Calculated properties

F replacing O in NaO4I (#15) (substitution level 1/16) was studied in SevenNet-l3i5 (machine-learned potential), where its substitution energy equals -1.85 eV. Within DFT (PBEsol), Sn replacing Ga in ordered IrIn1.25Ga0.75 (#215) (substitution level 1/6) is found to have a substitution energy of -0.05 eV. Within DFT (PBEsol), Sb replacing Ge in Pd4Al3Ge (#146) (substitution level 1/4) is found to have a substitution energy of 0.91 eV. Within SCAN, Au replacing Pd in PtPdSi2 (#31) (substitution level 1/8) (remark: doubtful: it includes the strain energy of another functional's geometry) is found to have a substitution energy of 1.63 eV. Within DFT-LDA, O replacing C in TaMoC2 (#187) (substitution level 1/24) (remark: doubtful: it includes the strain energy of another functional's geometry) is found to have a substitution energy of -4.37 eV. Within DFT (PBEsol), As replacing N (site 3 of 6) in ordered Ga0.5Al0.5N (#1) (substitution level 1/12) (remark: doubtful: it relaxed to a cell whose proportions differ from the given one's by over 8%) is found to have a substitution energy of 4.74 eV. Within PET-OMat-S+D3(BJ) (machine-learned potential), In replacing Zn (site 5 of 6) in Zn6S5Se (#156) (substitution level 1/18) is found to have a substitution energy of 1.19 eV. Ag replacing Mg in MgRuSn4 (#140) (substitution level 1/4) was studied in rVV10 (remark: doubtful: it includes the strain energy of another functional's geometry), where its substitution energy equals 0.53 eV.